DFT results

calcium chromium carbide (CaCr<sub>4</sub>C<sub>4</sub>) [I4/m]
functional: r2SCAN+rVV10
ρ<sub>calc</sub>: 5.10 g/cc
energy relative to competing phases: 21 meV per atom
cohesive energy: 5.43 eV per atom
density of states at the Fermi level: 0.36 per eV per atom